hybrid DFT (HSE06) gives the (11-20) surface of MnCo3 [P-6m2] (4.9 Å film) (remark: doubtful: the cells may differ in a second way, such as a distortion that only some of them made, so their differences needn't come from the stated change) a max. atomic spin moment m_s of 4.138 μ_B.
HSEsol predicts that the (001) surface of KLiO [Cmce] (9.6 Å film) has a calculated minimum direct energy gap of 3.224 eV.
WC predicts that the (110) face of Au5Zn4Al [No. 123] (4.5 Å slab) (remark: doubtful: it includes the strain energy of another functional's geometry) has a γ_surf of 1.3 J m⁻².
hybrid DFT (HSE06) gives As substituting for Si in TiIrCoSi [F-43m] (1 in 8) (remark: not the ground state) a calculated widest gap in the density of states around E_F of 0.738 eV, a calculated E_LUMO − E_HOMO of 0.000 eV, a net spin magnetization integrated over the cell of 17 μ_B and a max. atomic spin moment m_s of 1.796 μ_B.